Calculated properties

Formula	Space group	System	Theory	Remark	Result	experimental value
trigonal GaBAs$_2$	P3m1	(0001) plane strained biaxially by +2.4%	TM	-	average volume per atom 18 A^3/atom	-
Cs2Ag2ZnHgSe4	C222	-	r2SCAN+D3(BJ)-ATM	-	directionally averaged hole effective mass (harmonic mean) 0.531 m_0; highest zone-center phonon frequency of the computed cell 172.1 1/cm	-
In2Ga2S3Se	R3m	+2% biaxial strain in the (0001) plane	optB88-vdW	-	strain energy 5.741 meV/atom; mean in-plane stress σ$_∥$ (positive = tensile) 1.696 GPa	-
rhombohedral B$_5$P$_2$As$_2$Sb	R3m	-	PBEsol	-	electron band mass 0.31 m_0	-
tetragonal Cu$_3$Al	I4/mmm	-	PET-OMat-S (machine-learned potential)	-	enthalpy of formation -0.2 eV atom⁻¹	Cu3Al (phase not stated): formation enthalpy = -16.8 kcal/mol (298 K)
In5Ga2P3Bi4	R3m	-	PBEsol	-	enthalpy of formation 0.1 eV atom⁻¹	-
trigonal ScAl$_5$N$_6$	P3m1	-	r2SCAN	without LO-TO splitting	maximum zone-center phonon frequency (no LO-TO splitting) 859 1/cm	-
alpha-Ti	-	(10-10) plane strained biaxially by +2.4%	EAM (force field)	-	strain energy 10.60 meV/atom; mean in-plane stress σ$_∥$ (positive = tensile) 3.836 GPa	-
Ti4MoAl3	P4/mmm	-	BEEF-vdW	-	DOS near E$_F$ (about ±0.2 eV) 0.789 states/eV per atom	-
CaLa2Ir	R3m	at 4 GPa	r2SCAN	-	average volume per atom 33 A^3/atom	-
trigonal TiSi$_3$C$_4$	P3m1	+2.4% [0001] uniaxial strain	PET-OMAD-S (machine-learned potential)	-	average lattice thermal conductivity at 300 K 129.4 W m-1 K-1; phonon thermal conductivity κ$_{ph}$ in the plane normal to c at 300 K 166.8 W m-1 K-1; lattice contribution to the c-axis thermal conductivity at 300 K 54.83 W m-1 K-1; direction-averaged lattice contribution to the thermal conductivity at 300 K with every element isotopically pure 144.5 W m-1 K-1	-
tetragonal Nb$_2$RuAg	P4/mmm	keeping the Nb$_2$RuNi lattice	PET-OMat-S (machine-learned potential)	-	lowest zone-center optical phonon frequency (negative if imaginary) 162.4 1/cm	-